| compound | symmetry | case | functional | net spin moment [μB/atom] |
|---|---|---|---|---|
| Cu2Au8Mn | C2/m | +1.5% biaxial strain in the (100) plane | HSEsol | 0.40 |